DFT results

We ran r2SCAN-D4//ωB97X-D3(BJ) on gaseous AlMe2(PH3) (name: dimethyl(phosphine)aluminium) (remark: not checked against measurements; another form is lower in this method) and found that its adiabatic electron affinity (AEA) with the anion as a loose complex of fragments is 0.35 eV and its anion VDE (anion is a weakly bound complex of fragments) is 1.08 eV.

When gaseous SbMe(tBu) (name: (tert-butyl)(methyl)antimony) is calculated with ωB97M-V//ωB97X-D3(BJ) (remark: not checked against measurements), the EA_ad is 1.01 eV.

We ran r2SCAN-D4//ωB97X-D3(BJ) on gaseous MgCp(NEt2) (name: (cyclopentadienyl)(diethylamido)magnesium) (remark: not checked against measurements; the ion is at best metastable) and found that its EA_ad is 0.00 eV and its vertical detachment energy of the anion is 0.87 eV.

We ran ωB97M-V//ωB97X-D3(BJ) on gaseous CrO2(OEt) (name: ethoxodioxochromium) (remark: not checked against measurements) and found that its EA_ad is 2.68 eV.

We ran PBE0-D3(BJ)//ωB97X-D3(BJ) on gaseous W(CO)4 (name: tetracarbonyltungsten) and found that its EA_ad is 2.03 eV.

When gaseous P(NH2)(OtBu)2 (name: aminobis(tert-butoxy)phosphine) is calculated with B2GP-PLYP-D3(BJ)//ωB97X-D3(BJ) (remark: not checked against measurements; the ion is at best metastable), the adiabatic electron affinity (AEA) with the anion as a loose complex of fragments is -0.18 eV and the anion VDE (anion is a weakly bound complex of fragments) is 2.88 eV.

When gaseous MoO2(iPr-amd) (name: (N,N'-diisopropylacetamidinato)dioxomolybdenum) is calculated with ωB97M-V//ωB97X-D3(BJ) (remark: not checked against measurements), the EA_ad is 1.18 eV.

We ran ωB97M-V//ωB97X-D3(BJ) on gaseous WO2(NEt2) (name: (diethylamido)dioxotungsten) (remark: not checked against measurements) and found that its EA_ad is 1.79 eV.

We ran ωB97M-V//ωB97X-D3(BJ) on gaseous InH3(AsH3) (name: (arsine)trihydridoindium) (remark: not checked against measurements) and found that its AEA (anion rearranges) is 0.57 eV and its VDE of the rearranged anion is 2.41 eV.

We ran B2GP-PLYP-D3(BJ)//ωB97X-D3(BJ) on gaseous TiF4(CO) (name: carbonyltetrafluorotitanium) (remark: not checked against measurements) and found that its adiabatic electron affinity (AEA) with the anion as a loose complex of fragments is 1.59 eV and its anion VDE (anion is a weakly bound complex of fragments) is 2.68 eV.

We ran r2SCAN-D4//ωB97X-D3(BJ) on gaseous ZrO2 (name: zirconium dioxide) and found that its EA_ad is 1.59 eV.

We ran B2GP-PLYP-D3(BJ)//ωB97X-D3(BJ) on gaseous Sc(OAc)3 (name: tris(acetato)scandium) (remark: not checked against measurements; the ion is at best metastable) and found that its EA_ad is -0.26 eV and its vertical detachment energy of the anion is 1.43 eV.